crystal & space group & theory & remark & result \\
\hline
C17H17N3Zn & #15 & r2SCAN with spin–orbit coupling & - & spin splitting of the valence band 0.00 meV; spin-splitting coefficient αVB 0.00 eV Å; spin splitting of the conduction band 0.00 meV; k-linear conduction-band spin-splitting coefficient 0.00 eV Å \\
vanadium rhodium carbide V2RhC & #194 & r²SCAN & metallic, and in good metals electrons carry most of the heat & electronic contribution to the thermal conductivity at 300 K (Wiedemann–Franz law) 31 W/(m·K); B/G 2.31; longitudinal wave speed cL 7.18 km/s; shear sound velocity 3.76 km/s; average elastic wave velocity vm 4.20 km/s; Debye temperature θD 557 K; minimal lattice thermal conductivity (k_min) 1.6 W/(m·K) \\
barium platinate & #186 & HSE06 & - & theoretical direct band gap 3.79 eV; bandgap calculated with spin–orbit coupling (SOC) 3.57 eV; theoretical min. direct gap (incl. SOC) 3.61 eV \\
intermetallic ScIn2 & #65 & r²SCAN & - & dNN(In–In) 3.00 Å; Sc–In nearest-neighbor distance 3.08 Å \\
ordered Ag2In0.5Ga0.5 & #63 & r²SCAN & - & ρλ along the worst axis 19.5 ×10⁻¹⁶ Ω m² \\
Sm2(SeO3)3 & P-1 & r²SCAN & - & electron effective mass mn* (density of states) 3.9 m_0; CB effective density of states at 300 K 1.9e+20 cm^-3; CB1–CB2 separation 0.22 eV; effective mass of holes 7.4 m_0; m*_DOS,h 8.2 m_0; effective DOS Nv (T = 300 K) 5.9e+20 cm^-3 \\
K2Cd2Te2S & #12 & r2SCAN+rVV10 & - & ΔHf -0.95 eV atom⁻¹ \\
intermetallic Ca5Pt3 & #193 & r²SCAN & - & Re εr at 633 nm wavelength -8.1; imaginary relative permittivity (2nk) at 633 nm 14 \\
Ce4CO3 & #166 & r²SCAN & - & ΔHf -2.42 eV atom⁻¹ \\
intermetallic Zr9Mo4Ir & #194 & r²SCAN & - & volume per atom 20.6 Å³ per atom \\
intermetallic Sr3InSn3 & #12 & r²SCAN & - & ωp 1.20 eV; root mean square (RMS) electron velocity on the Fermi surface 2.43 ×10⁵ m/s; electrical resistivity times electron MFP 94.0 ×10⁻¹⁶ Ω m²; minimum plasma energy ħω_p 1.04 eV; maximum Drude plasma frequency 1.33 eV; resistivity–mean free path product along the best axis 85.4 ×10⁻¹⁶ Ω m² \\
lithium beryllium chloride Li2BeCl4 & #62 & r2SCAN shifted to the HSE06 gap & - & lowest photon energy with direct absorption coefficient α_dir ≥ 1 μm⁻¹ 7.93 eV; theoretical absorption onset relative to the band gap 0.10 eV; lowest photon energy with direct absorption coefficient α_dir ≥ 10 μm⁻¹ 8.39 eV; coefficient of direct absorption for 589 nm light 0.00 per μm; ideal solar cell efficiency for a 0.5 μm thick absorber with direct absorption only 0.0 % \\